{"formula": "(2×1) Si(100) with one hydrogen atom chemisorbed on each atom of the surface dimers", "case": "etch step (*Si)2(*SiH)SiF + HF(g) → (*Si)2SiF2 + *SiH2 (HF breaking the Si-Si dimer bond; biaxially strained by +2%), 1.23 nm² slab model", "xc": "r2SCAN+rVV10", "remark": "its k-points omit Γ, so the gap may be too wide", "highest occupied level of the slab (before the step, relative to vacuum) [eV]": -5.61, "lowest unoccupied level of the slab (before the step, relative to vacuum) [eV]": -4.00}
{"formula": "a-Al₂O₃ (7.2 OH/nm²)", "case": "inhibitor layer of (tert-butyl)(dimethylamino)dimethylsilane (bound by SiMe2(tBu)(NMe2) + H* → SiC6H15* + C2H7N), supercell area 1.11 nm², surface density 0.9 molecules per nm²", "xc": "r2SCAN+rVV10", "remark": "one patch of a glass that a learned potential made; the slab has a lower form; this layer may not form", "highest occupied level of the slab (relative to vacuum) [eV]": -6.01, "lowest unoccupied level of the slab (relative to vacuum) [eV]": -2.15}
{"formula": "Ge(111) surface with each topmost Ge atom bonded to one Br atom", "case": "etch step (*Ge)3GeBr + HBr(g) → (*Ge)2GeBr2 + *GeH (HBr breaking the Ge-Ge back bond), 1.25 nm² slab model", "xc": "r2SCAN+rVV10", "remark": "its k-points omit Γ, so the gap may be too wide", "highest occupied level of the slab (before the step, relative to vacuum) [eV]": -5.82, "lowest unoccupied level of the slab (before the step, relative to vacuum) [eV]": -4.51}
{"formula": "chlorine-passivated Si₀.₅Ge₀.₅(100)-2×1 surface with a single Cl bonded to every dimer atom", "case": "etch step (*Ge)2(*SiCl)GeCl + HCl(g) → (*Ge)(*SiCl)GeCl2 + *GeH (HCl breaking the Ge-Ge back bond), reactant geometry at Ge: r(Ge–Cl) = 2.16, r(Ge–Ge) = 2.44 and 2.45, r(Ge–Si) = 2.47 Å, scissile bond 2.45 Å, A_cell = 1.22 nm²", "xc": "r2SCAN+rVV10", "remark": "its k-points omit Γ, so the gap may be too wide; one random arrangement of the alloy", "highest occupied level of the slab (before the step, relative to vacuum) [eV]": -6.31, "lowest unoccupied level of the slab (before the step, relative to vacuum) [eV]": -4.82}
{"formula": "amorphous Si3N4 with 4.3 NH2 and 4.3 NH per nm²", "case": "etch step (*N)2(*NH)SiF + H2O(g) → (*N)(*NH)SiF(OH) + *NH (H2O breaking the Si-N back bond (to *N)), at the Si that starts bonded to F at 1.61, N at 1.70, N at 1.78 and N at 1.82 Å, whose 1.82 Å bond breaks, 1.16 nm² cell", "xc": "r2SCAN+rVV10", "remark": "one patch of a glass that a learned potential made; one site of one small amorphous model; the surface is metastable, as it has a lower form", "highest occupied level of the slab (before the step, relative to vacuum) [eV]": -4.75, "lowest unoccupied level of the slab (before the step, relative to vacuum) [eV]": -0.89, "change in the cell's outward dipole (at the transition state, from the surface before the step) [e Å]": -0.03, "Hirshfeld charge of the reacting N atom (at the transition state) [e]": -0.34}
{"formula": "H-terminated GaP(001)-(2×2)", "case": "reaction As2(g) → As2* (adsorption of a growth species), one H on each dimer, 1.18 nm² cell", "xc": "r2SCAN+rVV10", "remark": "its k-points omit Γ, so the gap may be too wide", "highest occupied level of the slab (before adsorption, relative to vacuum) [eV]": -5.05, "lowest unoccupied level of the slab (before adsorption, relative to vacuum) [eV]": -3.16, "highest occupied level of the slab (with the molecule adsorbed, relative to vacuum) [eV]": -5.03, "lowest unoccupied level of the slab (with the molecule adsorbed, relative to vacuum) [eV]": -3.98}
{"formula": "initially bare wurtzite ZnO(101̄0) in which 3.0 O per nm² have been substituted by S", "case": "A = 1.34 nm² per surface cell", "xc": "r2SCAN+rVV10", "highest occupied level of the slab (relative to vacuum) [eV]": -6.02, "lowest unoccupied level of the slab (relative to vacuum) [eV]": -5.00}
{"formula": "(101) surface of α-cristobalite SiO₂ at a coverage of 4.9 OCH₃ nm⁻²", "case": "slab cell with a surface area of 1.63 nm²", "xc": "HSE06-D3(BJ)//r2SCAN+rVV10", "highest occupied level of the slab (relative to vacuum) [eV]": -7.58, "lowest unoccupied level of the slab (relative to vacuum) [eV]": -0.55}
{"formula": "4H-SiC(112̄0):H surface", "case": "neutral Sn atom on Si's site, lateral cell size 1.07 nm²", "xc": "r2SCAN+rVV10", "remark": "its k-points omit Γ, so the gap may be too wide", "highest occupied level of the slab (with Sn in the fifth atomic layer, relative to vacuum) [eV]": -5.42, "lowest unoccupied level of the slab (with Sn in the fifth atomic layer, relative to vacuum) [eV]": -1.91}
{"formula": "H-terminated Si(001)-(2×1)", "case": "neutral Sn atom on Si's site, lateral cell size 2.36 nm²", "xc": "r2SCAN+rVV10", "remark": "its k-points omit Γ, so the gap may be too wide", "highest occupied level of the slab (with Sn in the fourth atomic layer (between the dimer rows), relative to vacuum) [eV]": -5.01, "lowest unoccupied level of the slab (with Sn in the fourth atomic layer (between the dimer rows), relative to vacuum) [eV]": -3.65, "highest occupied level of the slab (with Sn in the fourth atomic layer (under a dimer row), relative to vacuum) [eV]": -5.02, "lowest unoccupied level of the slab (with Sn in the fourth atomic layer (under a dimer row), relative to vacuum) [eV]": -3.66}
{"formula": "OH-covered wurtzite CoO(0001) (5.7 bridging OH/nm²) as a model for the native oxide on Co", "case": "inhibitor layer of butanethiol (bound by BuSH + OH* → C4H9S* + H2O), supercell area 1.40 nm², surface density 0.7 molecules per nm²", "xc": "r2SCAN+rVV10", "highest occupied level of the slab (relative to vacuum) [eV]": -4.11, "lowest unoccupied level of the slab (relative to vacuum) [eV]": -3.16}
{"formula": "hydroxylated monoclinic HfO2(001), with 7.6 bridging OH per nm²", "case": "reaction O-H* + ZrCl4 → O-ZrCl3* + HCl (first ligand exchange), lateral cell size 1.06 nm²", "xc": "r2SCAN+rVV10", "highest occupied level of the slab (before the step, relative to vacuum) [eV]": -7.11, "lowest unoccupied level of the slab (before the step, relative to vacuum) [eV]": -2.31, "change in the cell's outward dipole (at the transition state, from the surface before the step) [e Å]": -0.70}
{"formula": "bixbyite-structured In₂O₃ (111) surface without adsorbates", "case": "etch step CH3Cl(g) → CH3 (on 1 O) + Cl (on 2 In) (CH3Cl breaking its C-Cl bond), 1.78 nm² slab model", "xc": "r2SCAN+rVV10", "highest occupied level of the slab (before the step, relative to vacuum) [eV]": -6.52, "lowest unoccupied level of the slab (before the step, relative to vacuum) [eV]": -5.13, "change in the cell's outward dipole (at the transition state, from the surface before the step) [e Å]": -0.02}
{"formula": "BaF₂ (111) surface", "case": "A = 1.48 nm² per surface cell", "xc": "HSE06-D3(BJ)//r2SCAN+rVV10", "highest occupied level of the slab (relative to vacuum) [eV]": -8.71, "lowest unoccupied level of the slab (relative to vacuum) [eV]": -0.74}
{"formula": "a-Si₂N₂O with coverages of 1.7 nm⁻² for NH₂, 3.4 nm⁻² for OH and 3.4 nm⁻² for NH", "case": "etch step (*NH)2(*O)Si(OH) + HF(g) → (*NH)2(*O)SiF + H2O(g) (HF replacing OH, with a neighbouring group of the surface as the proton's relay), reacting Si: initial d(Si-O) = 1.62, 1.66 Å, d(Si-N) = 1.70, 1.73 Å, 1.62 Å bond broken, 1.18 nm² supercell", "xc": "r2SCAN+rVV10", "remark": "its edge-sharing tetrahedra may be unusually reactive; one patch of a glass that a learned potential made; one site of one small amorphous model; the surface is metastable, as it has a lower form", "highest occupied level of the slab (after the step, with any gaseous product gone, relative to vacuum) [eV]": -5.53, "lowest unoccupied level of the slab (after the step, with any gaseous product gone, relative to vacuum) [eV]": -1.09, "change in the cell's outward dipole (after the step, with any gaseous product gone, from the surface before the step) [e Å]": 0.03}
{"formula": "Cu₂O(100) with bridging OH at an areal density of 5.6/nm², standing in for copper's native oxide", "case": "inhibitor layer of acetic acid (bound by AcOH + OH* → C2H3O2* + H2O), supercell area 1.43 nm², surface density 0.7 molecules per nm²", "xc": "r2SCAN+rVV10", "highest occupied level of the slab (relative to vacuum) [eV]": -4.24, "lowest unoccupied level of the slab (relative to vacuum) [eV]": -3.09}
{"formula": "AlN(0001), with NH2 on three in four of the top Al atoms and NH3 on the rest", "case": "etch step *Al + *NH2 + HF(g) + HF(g) → *Al-F + HF(g) + NH3(g) (HF turning NH2 into NH3, with a second HF as the proton's relay), 1.00 nm² cell", "xc": "r2SCAN+rVV10", "remark": "one edge is a state of the slab's back; the polar slab has an unscreened field", "highest occupied level of the slab (before the step, relative to vacuum) [eV]": -5.24, "lowest unoccupied level of the slab (before the step, relative to vacuum) [eV]": -2.41, "highest occupied level of the slab (after the step, with any gaseous product gone, relative to vacuum) [eV]": -5.42, "lowest unoccupied level of the slab (after the step, with any gaseous product gone, relative to vacuum) [eV]": -2.78}
{"formula": "hydroxylated rutile SnO2(110), with 4.7 terminal OH and 4.7 bridging OH per nm²", "case": "slab cell with a surface area of 1.29 nm²", "xc": "r2SCAN+rVV10", "remark": "sensitive to the slab's thickness", "highest occupied level of the slab (relative to vacuum) [eV]": -7.49, "lowest unoccupied level of the slab (relative to vacuum) [eV]": -5.20}